substitutional Al on the Hf site with a paired O vacancy at the 180° domain boundary on the (100) plane in polar Pca2₁ HfO2, with the tetragonal pattern reversed and the polar layers in register, charge +1, defect at (0, 0, 0) and (0.25, -0.25, 0.25) of the non-polar parent's cell, 3-fold O site, one defect per 51 Å² of wall, wall moving with oxygen crossing the cation plane / LDA on r2SCAN+rVV10 geometries (remark: not checked against measurements) / ΔE‡ for motion of the undefected domain wall, same area of wall 0.124 eV
Sc_Al–V_N pair at the 180° (11-20) DW in wurtzite-phase AlN, IDB in the armchair configuration, complex in the +1 charge state occupying (0.333, 0.667, 0) and (-0.333, 0.333, 0) of the nonpolar parent structure, one every 107 Å² of wall, wall moves with no bowing or kinks allowed / HSE06 on r2SCAN+rVV10 geometries (remark: not checked against measurements) / ΔE‡ for motion of the undefected domain wall, same area of wall 2.017 eV
a vacancy of O at the 180° domain wall on (100) in polar orthorhombic (Pca21) ZrO2, with the tetragonal pattern reversed and the polar layers in register, charge 0, defect at (0.25, 0.75, 0.25) of the non-polar parent's cell, 3-fold O site, one defect per 51 Å² of wall, wall moving with oxygen crossing the cation plane / HSE06 on r2SCAN+rVV10 geometries (remark: not checked against measurements) / ΔE‡ for motion of the undefected domain wall, same area of wall 0.079 eV
Si substituting for Al at the 180° domain wall on (21-30) in wurtzite AlN, IDB* wall with kinks 2½ cells apart that move as it steps, under +4% biaxial strain transverse to the polar axis, one defect of charge +1 per 83 Å² of wall / r2SCAN+rVV10 (remark: not checked against measurements) / ΔE‡ for motion of the undefected domain wall, same area of wall 0.665 eV
nitrogen substituting for oxygen at the 180-degree domain wall on (100) in tetragonal PbTiO3, a and b locked to those of SrTiO3, defect with q = -1 at (0.5, 0.5, 0) (non-polar parent cell, fractional), A_wall = 65 Å² per defect, flat-wall switching path / PBEsol on r2SCAN+rVV10 geometries (remark: not checked against measurements) / ΔE‡ for motion of the undefected domain wall, same area of wall 0.317 eV
wz-GaN with V_N at the 180° DW on (21-30), IDB* wall with one kink per 2.5 unit cells, moving by kink propagation, q = +1, wall area per defect 87 Å² / r2SCAN+rVV10 (remark: not checked against measurements) / ΔE‡ for motion of the undefected domain wall, same area of wall 1.138 eV
180° domain wall on (010) in ferroelectric orthorhombic Pca2_1 Hf0.5Zr0.5O2 with Yb substituted for Hf at the wall, Pbca-like wall with tetragonal mode reversed and polar layers in registry, layered cation order along c, q = -1, defect at (0, 0, 0) in the nonpolar parent cell, one defect per 53 Å² of wall, wall motion with O passing through the cation plane / PBEsol on r2SCAN+rVV10 geometries (remark: not checked against measurements) / ΔE‡ for motion of the undefected domain wall, same area of wall 0.729 eV
La in place of Hf paired with a vacancy of O at the 180° domain wall on (100) in polar orthorhombic (Pca21) Hf0.5Zr0.5O2, with the tetragonal pattern reversed and the polar layers in register, cations ordered in planes that alternate along c, charge +1, defect at (0, 0, 0) and (0.25, -0.25, 0.25) of the non-polar parent's cell, 3-fold O site, one defect per 51 Å² of wall, wall moving with oxygen crossing the cation plane / r2SCAN+rVV10 (remark: not checked against measurements) / ΔE‡ for motion of the undefected domain wall, same area of wall 0.112 eV